Calculated properties

We ran LDA on NaCaScF6 (No. 143) and found that its formation energy per atom is -3.95 eV/atom.

When V3Mo3Ge2 (R32) is calculated with LDA, the formation energy per atom is -0.39 eV/atom.

We ran vdW-DF on Cd2Zn5Te7 (R3m) and found that its formation energy per atom is -0.46 eV/atom.

When K2AcSbS4 (No. 10) is calculated with BLYP, the formation energy per atom is -1.36 eV/atom.

We ran PBEsol on Pb3SnSe2Te2 (No. 160) and found that its formation energy per atom is -0.43 eV/atom.

We ran PBEsol on CaPdAuAg (I-4m2) and found that its formation energy per atom is -0.46 eV/atom.

When Ag4LiI5 (R-3m) is calculated with PET-OMat-S (machine-learned potential), the formation energy per atom is -0.48 eV/atom.

We ran vdW-DF on CaPdLiZn (No. 160) and found that its formation energy per atom is -0.50 eV/atom.

We ran MACE-MPA-0 (machine-learned potential) on MgCdHg2Te4 (No. 111) and found that its formation energy per atom is -0.43 eV/atom.

When ScAl2N3 (Imm2) is calculated with PET-OMat-S (machine-learned potential), the formation energy per atom is -1.45 eV/atom.

We ran BEEF-vdW on Mg4ZnAl (No. 97) and found that its formation energy per atom is -0.02 eV/atom.

When Ti5CN4 (P-6m2) is calculated with rev-vdW-DF2 (remark: doubtful: it includes the strain energy of another functional's geometry), the formation energy per atom is -1.31 eV/atom.

When SrMgAu2Si2 (No. 164) is calculated with PET-OMAD-S (machine-learned potential), the formation energy per atom is -0.53 eV/atom.

We ran LDA on Ti4WPd3 (No. 123) (remark: doubtful: it includes the strain energy of another functional's geometry) and found that its formation energy per atom is -0.41 eV/atom.

When InAu2Al (P4/mmm) is calculated with r2SCAN+SOC, the formation energy per atom is -0.19 eV/atom.

We ran MS2 on CaAuGaAl2 (No. 107) and found that its formation energy per atom is -0.56 eV/atom.

We ran BLYP on Sr9P5N (No. 8) (remark: doubtful: it includes the strain energy of another functional's geometry) and found that its formation energy per atom is -1.19 eV/atom.

When CsKScInCl6 (No. 146) is calculated with SCAN+rVV10, the formation energy per atom is -2.14 eV/atom.

When Lu3SnC (No. 221) is calculated with r2SCAN, the formation energy per atom is -0.81 eV/atom.

We ran PBEsol on PdPtGe (No. 216) and found that its formation energy per atom is -0.43 eV/atom.

We ran r2SCAN on AlGaS2Te (Cc) and found that its formation energy per atom is -0.88 eV/atom.

When Mg4CuAg3Al4 (No. 10) is calculated with r2SCAN, the formation energy per atom is -0.15 eV/atom.

We ran HSE06 on Mg4LaZn (No. 123) and found that its formation energy per atom is -0.07 eV/atom.

We ran rev-vdW-DF2 on Ni2As (No. 129) (remark: doubtful: it includes the strain energy of another functional's geometry) and found that its formation energy per atom is -0.22 eV/atom.

When Ba2H2BrI (P4mm) is calculated with HSE06, the formation energy per atom is -1.51 eV/atom.

When Ta2Ti3Ir (No. 166) is calculated with HSE06, the formation energy per atom is -0.46 eV/atom.

When Ga4B2As5Sb (No. 156) is calculated with PBEsol, the formation energy per atom is -0.03 eV/atom.

We ran LAK on Cu4InAu3Sn4 (No. 121) (remark: doubtful: it includes the strain energy of another functional's geometry) and found that its formation energy per atom is 0.08 eV/atom.

When Ga5B2As4Sb3 (No. 160) is calculated with r2SCAN, the formation energy per atom is -0.05 eV/atom.

We ran PBEsol on Fe2P2O7 (C2/m) and found that its formation energy per atom is -1.78 eV/atom.

When CaAgSeBr (No. 166) is calculated with SevenNet-0+D3(BJ) (machine-learned potential), the formation energy per atom is -1.40 eV/atom.

We ran PBEsol on Sn2Ge3Se2Te3 (No. 160) and found that its formation energy per atom is -0.22 eV/atom.